ZrNbC2 (R-3m) by r²SCAN -> N_4d(EF) of Zr in states/(eV·Zr atom) 0.27, N_4d(EF) of Nb in states/(eV·Nb atom) 0.57, N_2p(EF) of C in states/(eV·C atom) 0.17
triclinic CoFeP2O7 (P1, #1) by r²SCAN+U -> elastic stiffness C45 -8.0 GPa, elastic stiffness C46 -7.2 GPa, elastic stiffness C56 -10.3 GPa
monoclinic C15H6F4INO (P21, #4) by r²SCAN+rVV10 -> Vzz(O) 18.4 ×10²¹ V/m², ηQ(O) 0.79, magnitude of CQ(O) 11.4 MHz, highest O NQR frequency 3.11 MHz, Vzz(N) -7.21 ×10²¹ V/m², ηQ(N) 0.27
orthorhombic CsNaSnF6 (Pbcn, #60) by r²SCAN -> enthalpy of formation -2.98 eV atom⁻¹
Ga2SnCl8 (C2/m) by r²SCAN+rVV10 -> energy offset between the first and second valence bands 0.72 eV
monoclinic Pd5Si (C2/m, #12) by r²SCAN -> cell volume per atom 14.6 Å3/atom
orthorhombic Y3ScSi2C (Immm, #71) by r²SCAN -> total solar absorptance of an opaque surface 54 %, daylight transmission at 10 nm thickness 27 %, hyperbolic bandwidth 0.00 eV, avg. Im ε_inter for λ from 800 to 2500 nm 18
SbTeSe4 (P2/m), 121Sb Mössbauer spectrum by r²SCAN+rVV10 -> Sb Mössbauer isomer shift with respect to InSb -4.29 mm/s, signed quadrupole coupling constant (QCC) of Sb -0.89 mm/s, Vzz(Sb) 2.02 ×10²¹ V/m², ηQ(Sb) 0.63
NbCo4Ag (F-43m) by r²SCAN -> imaginary dielectric function ε2 (interband only) at 0.5 eV 94, imaginary dielectric function ε2 (interband only) at 0.75 eV 51, imaginary dielectric function ε2 (interband only) at 1 eV 45, imaginary dielectric function ε2 (interband only) at 1.25 eV 44, imaginary dielectric function ε2 (interband only) at 1.5 eV 35, imaginary dielectric function ε2 (interband only) at 2 eV 25
tetragonal SrScSn (P4/nmm, #129) by r²SCAN -> average QTAIM charge of Sr 1.32 e, average QTAIM charge of Sc 1.25 e, average QTAIM charge of Sn -2.57 e
Zr2ICl5 (Amm2) by r²SCAN+rVV10 shifted to the HSE06 gap -> index of refraction along a at a wavelength of 589 nm 0.68, index of refraction along b at a wavelength of 589 nm 1.94, real part of the refractive index for E ∥ c at 589 nm 2.07
Rb2Rh3S4 (Fmmm) by r²SCAN shifted to the HSE06 gap -> refractive index n (λ → ∞) 2.62, high-frequency dielectric constant ε∞ 6.85, refractive index n (λ = 589 nm) 3.02, Δn (long-wavelength limit) 0.362, optical anisotropy Δn (589 nm) 0.669, direct optical absorption onset E_onset at 1 μm⁻¹ 1.86 eV
Hf2Rh5Au (Pbam) by r²SCAN -> enthalpy of formation -0.77 eV atom⁻¹
orthorhombic Na2Tl (C2221, #20) by r²SCAN -> enthalpy of formation -0.14 eV atom⁻¹
monoclinic Sc6PdZn3 (P21/m, #11) by r²SCAN -> enthalpy of formation -0.38 eV atom⁻¹
monoclinic Ta5Mn (C2/m, #12) by r²SCAN -> resistivity × MFP, worst axis 13.6 ×10⁻¹⁶ Ω m²
cubic Zr3Pt3Sb4 (I-43d, #220) by r²SCAN -> number of 5p electrons per antimony atom in filled states 3.6, occupied Sb 5p band center relative to the valence band maximum -3.30 eV
rhombohedral MnZr4(PO4)6 (R-3, #148) by r²SCAN+U shifted to the HSE06 gap -> refractive index n (λ → ∞) 1.68, high-frequency dielectric constant ε∞ 2.81, refractive index n (λ = 589 nm) 1.70, Δn (long-wavelength limit) 0.007, optical anisotropy Δn (589 nm) 0.007, Abbe number 48
tetragonal ZrTaGe2Sb2 (P4mm, #99) by r²SCAN -> elastic stiffness C11 207 GPa, elastic stiffness C12 75.9 GPa, elastic stiffness C13 66.3 GPa, elastic stiffness C33 250 GPa, elastic stiffness C44 77.4 GPa, elastic stiffness C66 111 GPa
trigonal BaNiTeO6 (P312, #149) by r²SCAN+U -> density of states effective mass for electrons 3.3 m_0, conduction-band effective DOS at 300 K 1.5e+20 per cm³, energy separation to the next conduction band 0.47 eV, effective hole mass 7.1 m_0, valence-band density-of-states effective mass 8.2 m_0, effective density of states for holes at T = 300 K 5.9e+20 per cm³
rhombohedral KBi2SbO6 (R3, #146) by r²SCAN -> energy offset between the first and second valence bands 0.87 eV
tetragonal MgMnGa4Se8 (P-4, #81) by r²SCAN+rVV10 -> modulus of elasticity in shear 21.8 GPa, Young's modulus of elasticity 55.5 GPa, lateral contraction ratio ν 0.27, crystallographic density Dx 4.72 g/cm^3, bulk modulus B 40.9 GPa, AU 1.2
cubic Zr3Al3N (Fd-3m, #227) by r²SCAN -> Vzz(Zr) -9.86 ×10²¹ V/m², ηQ(Zr) 0.15, magnitude of CQ(Zr) 41.9 MHz, highest Zr NQR frequency 12.5 MHz, Vzz(N) -0.34 ×10²¹ V/m², ηQ(N) 0.00
cubic YZrIr4 (F-43m, #216) by r²SCAN -> plasma energy 3.58 eV, vF,rms 3.67 ×10⁵ m/s, ρ0λ product 14.4 ×10⁻¹⁶ Ω m²
Pt8Al2Si (C2/m) by r²SCAN -> elastic stiffness C46 25.6 GPa
orthorhombic Fr2LiAsS4 (Cmc21, #36) by r²SCAN+rVV10 -> magnitude of CQ(As) 5.16 MHz, highest As NQR frequency 2.62 MHz
orthorhombic Cu3NiO6 (Cmmm, #65) by r²SCAN+U -> ⟨V_Bader⟩(Cu) 8.3 Å^3, ⟨V_Bader⟩(Ni) 8.6 Å^3, ⟨V_Bader⟩(O) 10.7 Å^3
tetragonal ordered SrAg2Sb1.5As0.5 (P-4m2, #115) by r²SCAN+rVV10 (remark: metallic, and in good metals electrons carry most of the heat) -> Pugh's ratio B/G 3.50, longitudinal speed of sound 3.56 km s⁻¹, transverse speed of sound 1.62 km s⁻¹, average acoustic velocity 1.82 km s⁻¹, Debye temperature TD 186 K, minimum lattice thermal conductivity κ_min 0.44 W/(m·K)
orthorhombic Mg5MoRh6 (Immm, #71) by r²SCAN -> bulk modulus 143 GPa
monoclinic Cs2Np2PuTe6 (C2/m, #12) by r²SCAN+rVV10 -> Vzz(Cs) -8.12 ×10²¹ V/m², ηQ(Cs) 0.05, magnitude of CQ(Cs) 0.673 MHz, highest Cs NQR frequency 0.144 MHz
orthorhombic ScNiB3 (Cmcm, #63) by r²SCAN -> imaginary dielectric function ε2 (interband only) at 0.5 eV 29, imaginary dielectric function ε2 (interband only) at 0.75 eV 38, imaginary dielectric function ε2 (interband only) at 1 eV 27, imaginary dielectric function ε2 (interband only) at 1.25 eV 26, imaginary dielectric function ε2 (interband only) at 1.5 eV 32, imaginary dielectric function ε2 (interband only) at 2 eV 20
tetragonal TlSr2YCu2O7 (P4/mmm, #123) by r²SCAN -> density of states effective mass for electrons 3.0 m_0, conduction-band effective DOS at 300 K 1.3e+20 per cm³, gap to the next-higher conduction band in the same spin channel 0.00 eV, effective hole mass 0.56 m_0, valence-band density-of-states effective mass 3.1 m_0, effective density of states for holes at T = 300 K 1.4e+20 per cm³